Computed values

## CaPbS<sub>2</sub> (space group P4/mmm, No. 123)
DFT (PBE) results
remark: doubtful
static dielectric constant: 41

## rock-salt RbI (space group Fm-3m)
r2SCAN meta-GGA results
static dielectric constant: 5
experimental value: static permittivity = 5 (at 2 MHz)

## ScTlS<sub>2</sub> (space group P6<sub>3</sub>/mmc, No. 194), -1% isotropic strain within the (10-10) plane
DFT (PBEsol) results
static dielectric constant: 26

## Ga<sub>2</sub>AlN<sub>3</sub> (space group P3m1, No. 156), ε_[0001] = +2.4%, uniaxial
DFT (PBEsol) results
static dielectric constant: 10

## 1T-hafnium disulfide, strained +2.25% in shear between [1-100] and [0001]
PBE+D3(BJ) results
static dielectric constant: 30
experimental value: unstrained HfS2 (CdI2 type, P-3m1): static permittivity = 23.1 (in the basal plane, 298 K, infrared reflectance)

## anatase titanium dioxide (space group I4<sub>1</sub>/amd, No. 141)
DFT (PBEsol) results
static dielectric constant: 49
experimental value: static permittivity = 31 (anatase, 298 K, at 1 MHz)

## CuAu-ordered AlGaAs<sub>2</sub> (space group P-4m2, No. 115)
DFT-LDA results
remark: doubtful
static dielectric constant: 13

## Ge2SSe3 (space group C2), +0.8% uniaxial strain along [001]
r2SCAN meta-GGA results
static dielectric constant: 9

## GaN (space group R-3m)
DFT (PBE) results
remark: doubtful
static dielectric constant: 12
experimental value: GaN (P63mc): static permittivity = 10 (300 K)

## YLuO<sub>3</sub> (space group P3m1, No. 156)
DFT (PBE) results
static dielectric constant: 21

## K<sub>2</sub>CaC<sub>2</sub>O<sub>6</sub> (space group R-3m, No. 166), ε_[1-100] = +3%, uniaxial
DFT (PBEsol) results
static dielectric constant: 8

## β-silicon nitride
DFT (PBEsol) results
static dielectric constant: 8
experimental value: static permittivity = 7.9 (ceramic, hot-pressed, at 10 GHz)